formula & method & remark & fragmentation energy at 0 K [eV] \\
\hline
gas-phase dissociation SnMe3(OCH2CF3)⁺ → SnMe2(OCH2CF3)⁺ + CH3 & ωB97M-V//ωB97X-D3(BJ) & not checked against measurements & 0.62 \\
the gas-phase dissociation ZrCl3(OSiH3)⁺ → ZrCl3⁺ + SiH3O & ωB97M-V//ωB97X-D3(BJ) & not checked against measurements & 2.66 \\
gas-phase dissociation Zr(MeCp)2(OMe)⁺ → Zr(MeCp)2⁺ + OCH3 & ωB97M-V//ωB97X-D3(BJ) & not checked against measurements & 4.40 \\
dissociation of gaseous Mg(O2CH)2⁻ into Mg(O2CH) and O2CH⁻ & ωB97M-V//ωB97X-D3(BJ) & not checked against measurements; the ion is at best metastable & 2.16 \\